formula	space group	functional	calculated band gap [eV]
Mg2MnHf3Ir6 intermetallic	Immm	HSEsol	0.00